First-principles data

We ran r²SCAN on YMnS3 (Pnma) and found that its average partial charge on yttrium by Bader partitioning is 2.03 e, its average partial charge on manganese by Bader partitioning is 1.32 e and its average partial charge on sulfur by Bader partitioning is -1.12 e.
When Cu(SCN)2 (No. 2) is calculated with r2SCAN+rVV10, the average partial charge on copper by Bader partitioning is 1.01 e, the average partial charge on carbon by Bader partitioning is 0.59 e, the average partial charge on nitrogen by Bader partitioning is -1.39 e and the average partial charge on sulfur by Bader partitioning is 0.30 e.
When Cu2RuCl6 (No. 148) is calculated with r2SCAN+rVV10, the average partial charge on copper by Bader partitioning is 0.79 e, the average partial charge on ruthenium by Bader partitioning is 1.27 e and the average partial charge on chlorine by Bader partitioning is -0.47 e.
When Ca2Ir3As4 (No. 69) is calculated with r²SCAN, the average partial charge on calcium by Bader partitioning is 1.46 e, the average partial charge on iridium by Bader partitioning is -0.59 e and the average partial charge on arsenic by Bader partitioning is -0.29 e.
We ran r²SCAN on Rb3MnH5 (No. 140) and found that its average partial charge on rubidium by Bader partitioning is 0.79 e, its average partial charge on manganese by Bader partitioning is 0.98 e and its average partial charge on hydrogen by Bader partitioning is -0.67 e.
When CaS2O6 (No. 146) is calculated with r2SCAN+rVV10, the average partial charge on calcium by Bader partitioning is 1.69 e, the average partial charge on sulfur by Bader partitioning is 3.30 e and the average partial charge on oxygen by Bader partitioning is -1.38 e.
We ran r²SCAN on La2Ni9Zn (No. 65) and found that its average partial charge on lanthanum by Bader partitioning is 1.43 e, its average partial charge on nickel by Bader partitioning is -0.32 e and its average partial charge on zinc by Bader partitioning is 0.02 e.
When NaCuHfTeSe2 (No. 63) is calculated with r²SCAN, the average partial charge on sodium by Bader partitioning is 0.87 e, the average partial charge on copper by Bader partitioning is 0.21 e, the average partial charge on hafnium by Bader partitioning is 2.02 e, the average partial charge on tellurium by Bader partitioning is -0.89 e and the average partial charge on selenium by Bader partitioning is -1.10 e.
We ran r²SCAN on La2TiRh3Ge4 (No. 115) and found that its average partial charge on lanthanum by Bader partitioning is 1.57 e, its average partial charge on titanium by Bader partitioning is 1.30 e, its average partial charge on rhodium by Bader partitioning is -0.97 e and its average partial charge on germanium by Bader partitioning is -0.38 e.
We ran r2SCAN+rVV10 on C8H12ClNO2 (No. 9) and found that its average partial charge on carbon by Bader partitioning is 0.14 e, its average partial charge on hydrogen by Bader partitioning is 0.28 e, its average partial charge on oxygen by Bader partitioning is -1.22 e, its average partial charge on nitrogen by Bader partitioning is -1.24 e and its average partial charge on chlorine by Bader partitioning is -0.76 e.
When AcMg2NbN4 (Pmn21) is calculated with r²SCAN, the average partial charge on magnesium by Bader partitioning is 1.69 e, the average partial charge on actinium by Bader partitioning is 2.03 e, the average partial charge on niobium by Bader partitioning is 2.29 e and the average partial charge on nitrogen by Bader partitioning is -1.93 e.
When CuZn6Al2 (No. 12) is calculated with r²SCAN, the average partial charge on copper by Bader partitioning is -0.89 e, the average partial charge on zinc by Bader partitioning is -0.10 e and the average partial charge on aluminum by Bader partitioning is 0.75 e.